First-principles data

Calculations on Ti2PdPt [Cmmm, No. 65] with DFT (r2SCAN) yield a 11 component of the elastic stiffness tensor in Voigt notation of 326 GPa, a 12 component of the elastic stiffness tensor in Voigt notation of 146 GPa, a 13 component of the elastic stiffness tensor in Voigt notation of 75.5 GPa, a 22 component of the elastic stiffness tensor in Voigt notation of 304 GPa, a 23 component of the elastic stiffness tensor in Voigt notation of 146 GPa and a 33 component of the elastic stiffness tensor in Voigt notation of 330 GPa.

With DFT (r2SCAN), we obtain for YScHg [P21/m, No. 11] a 11 component of the elastic stiffness tensor in Voigt notation of 87.1 GPa, a 12 component of the elastic stiffness tensor in Voigt notation of 56.6 GPa, a 13 component of the elastic stiffness tensor in Voigt notation of 60.5 GPa, a 22 component of the elastic stiffness tensor in Voigt notation of 109 GPa, a 23 component of the elastic stiffness tensor in Voigt notation of 46.6 GPa and a 33 component of the elastic stiffness tensor in Voigt notation of 103 GPa.

Calculations on Mn3ZnCN [P-3m1, No. 164] with DFT (r2SCAN) yield a 11 component of the elastic stiffness tensor in Voigt notation of 285 GPa, a 12 component of the elastic stiffness tensor in Voigt notation of 71.1 GPa, a 13 component of the elastic stiffness tensor in Voigt notation of 73.6 GPa, a 33 component of the elastic stiffness tensor in Voigt notation of 259 GPa, a 44 component of the elastic stiffness tensor in Voigt notation of 97.6 GPa and a 14 component of the elastic stiffness tensor in Voigt notation of 0.0 GPa.

Calculations on Co3CrO8 [Cc, No. 9] with r²SCAN+U yield a 11 component of the elastic stiffness tensor in Voigt notation of 297 GPa, a 12 component of the elastic stiffness tensor in Voigt notation of 121 GPa, a 13 component of the elastic stiffness tensor in Voigt notation of 99.7 GPa, a 22 component of the elastic stiffness tensor in Voigt notation of 300 GPa, a 23 component of the elastic stiffness tensor in Voigt notation of 99.4 GPa and a 33 component of the elastic stiffness tensor in Voigt notation of 229 GPa.